{"compound": "BaIr2O6", "space_group": "R3", "method": "DFT-r2SCAN", "site magnetic moment (max.) [μB]": 0.47, "μ_0M [T]": 0.00, "abs(P(E_F)) [%]": 0.00, "min(E_non-FM) − E_FM [meV per magnetic atom]": -19}
{"compound": "TaGa", "space_group": "P2₁3", "method": "DFT-r2SCAN", "net spin moment [Bohr magnetons per atom]": 0.0}